Simulation summary

Compound & System & Theory & Remark & Result \\
\hline
low-density non-crystalline InGaZnO4 (mass density 5.53 g/cm³) & O atom (bonded to 1 In, 1 Ga and 1 Zn; 3.42 Å from the defect) at interstitial H (charge +1; as a hydroxyl; nearest metals Zn at 2.5 Å, In at 2.6 Å, In at 2.6 Å, In at 2.7 Å and Ga at 2.9 Å) & r2SCAN meta-GGA & such values missed their lab check; a learned potential made the glass & C_Q(¹⁷O) 4.81 MHz; quadrupole asymmetry parameter η 0.28 \\
amorphous InGaZnO_x (In/Ga/Zn molar ratio 10/1/1) & O atom (bonded to 4 In at 2.08 to 2.29 Å), pristine, quenched model 4 & r2SCAN with semicore states & such values missed their lab check; a learned potential made the glass & C_Q(¹⁷O) 2.81 MHz \\
amorphous InGaZnO_x (In/Ga/Zn molar ratio 2/1/1) & O atom (bonded to 2 In, 1 Ga and 1 Zn; 3.94 Å from the defect) at an O vacancy (charge 0; the missing O was bonded to 2 In and 1 Ga; nearest metals Ga at 1.6 Å, In at 1.9 Å, In at 2.6 Å, Zn at 2.7 Å and Zn at 2.9 Å) & LAK on r2SCAN geometries & such values missed their lab check; a learned potential made the glass & C_Q(¹⁷O) 2.78 MHz \\
amorphous InGaZnO_x (In/Ga/Zn molar ratio 4/2/3) & O atom (bonded to 2 In and 1 Ga at 1.88 to 2.26 Å), pristine, quenched model 6 & r2SCAN with semicore states & such values missed their lab check; a learned potential made the glass & C_Q(¹⁷O) 3.41 MHz \\
a-InZnO (In:Zn = 1:2) & O atom (bonded to 3 In and 1 Zn; 3.25 Å from the defect) at an O vacancy (charge +2; the missing O was bonded to 3 In and 1 Zn; nearest metals In at 2.3 Å, Zn at 2.5 Å, In at 2.7 Å, In at 3.2 Å and In at 3.3 Å) & HSE06 on r2SCAN geometries & such values missed their lab check; a learned potential made the glass & C_Q(¹⁷O) -1.76 MHz \\
a-InZnO (In:Zn = 1:3) & O atom (bonded to 1 In and 3 Zn; 2.77 Å from the defect) at an O vacancy holding one H (charge -1; as H on metal; the missing O was bonded to 1 In and 3 Zn; nearest metals Zn at 1.5 Å, Zn at 1.7 Å, Zn at 1.8 Å, Zn at 2.6 Å and Zn at 2.9 Å) & LAK on r2SCAN geometries & such values missed their lab check; a learned potential made the glass; metals trap two of the electrons, and in HSE06 such forms are almost never as stable as charge +1 & C_Q(¹⁷O) 2.84 MHz \\
amorphous Ga2O3 (a-Ga2O3) & O atom (bonded to 3 Ga; 3.52 Å from the defect) at interstitial H (charge -1; as a hydroxyl; nearest metals Ga at 2.3 Å, Ga at 2.5 Å, Ga at 2.6 Å, Ga at 2.9 Å and Ga at 3.2 Å) & r2SCAN meta-GGA & such values missed their lab check; a learned potential made the glass; metals trap two of the electrons, and in HSE06 such forms are almost never as stable as charge +1; includes a lasting rearrangement of the glass & C_Q(¹⁷O) 5.58 MHz; quadrupole asymmetry parameter η 0.57 \\
amorphous InGaZnO_x (In/Ga/Zn molar ratio 1/3/2) & O atom (bonded to 1 In and 2 Ga at 1.79 to 2.04 Å), pristine, quenched model 5 & r2SCAN meta-GGA & such values missed their lab check; a learned potential made the glass & C_Q(¹⁷O) 4.41 MHz; quadrupole asymmetry parameter η 0.24 \\